Calculated properties

We ran PBEsol on ScGaO3 (space group #12) and found that its rigidity modulus is 65 GPa and its Young's modulus is 171 GPa. When RaMg2Sb2O8 (space group R-3) is calculated with Boltzmann equation in r2SCAN, the wave-like tunneling fraction of the lattice thermal conductivity at 300 K from the Boltzmann transport equation with r2SCAN is 22.84 %, the κL anisotropy (max/min) at 300 K from the r²SCAN phonon BTE is 1.85, the lattice thermal conductivity along the least conductive direction at 300 K (BTE, r2SCAN) is 1.03 W m-1 K-1, the mean ratio of phonon line width to phonon frequency at 300 K (DFT-BTE, r2SCAN) is 4.17 % and the avg. lattice thermal conductivity (LTC) at 300 K with the r2SCAN meta-GGA is 1.62 W m-1 K-1.